Simulation summary

According to PET-OMat-S+D3(BJ) (machine-learned potential), VBiO<sub>5</sub> [C2/c, No. 15] (+1.5% equibiaxial strain in (001)) has an E<sub>strained</sub> − E<sub>unstrained</sub> of 1.606 meV atom⁻¹ and an average in-plane stress (σ<sub>xx</sub> + σ<sub>yy</sub>)/2 (tensile > 0) of 1.026 GPa. According to r²SCAN, BaAg<sub>2</sub>Si<sub>2</sub> [I4/mmm, No. 139] (-1% equibiaxial strain in (110)) has a mean atomic volume of 21.5 Å^3/atom. According to GGA-PBEsol, PtNi<sub>4</sub> [I4/m, No. 87] has a mean atomic volume of 11.4 Å^3/atom. At the r2SCAN+D3(BJ) level, K2NiF4-type Ba<sub>2</sub>ZrO<sub>4</sub> (at 3 GPa) shows a calculated smallest direct gap of 3.794 eV.